First-principles data

compound & case & theory & remark & smallest bond length d(Ru–Ru) [Å] & length of the longest ruthenium–ruthenium bond [Å] & bond length between surface Ru and adsorbate Cl [Å] & bond length between surface Ru and adsorbate Al [Å] \\
\hline
uncovered (0001) face of ruthenium & surface Ru atom (bonded to 9 Ru, and to Cl and Al of the adsorbate; level with the adsorbate-free surface's top heavy atom) beside intact adsorbed AlMe2Cl, surface coverage 0.99 nm⁻² & r2SCAN+rVV10 & at best metastable, as a reacted form is lower & 2.59 & 2.85 & 2.54 & 2.62 \\